When W3ReS4Se4 in P3m1 is calculated with PBE+D3(BJ), the formation energy per atom is -0.6 eV/atom.
We ran mBJ on moganite (SiO2) in C2/c (+1% uniaxial strain along [001]) and found that its hole conductivity effective mass (directional harmonic mean) is 3.903 mₑ.
When NiAs-type manganese monoselenide is calculated with DFT (PBE), the cell length a is 3.786 Å, the unit cell dimension c is 6.169 Å, the ρ is 5.809 g cm⁻³ and the avg. NN distance r$_{NN}$ is 2.675 Å. As measured, MnSe (P63/mmc) has a = 3.87, c = 6.3 Å (NiAs type, powder, 4.2 K, neutron diffraction). As measured, MnSe (Fm-3m) has a density of 5.45 g/cm³.
When Ga$_4$Se$_3$Te in P$\bar{3}$m1 (shear strain of +6.75% between the [11$\bar{2}$0] and [0001] directions) is calculated with HSE06@PBE, the calculated electronic band gap is 1.3 eV.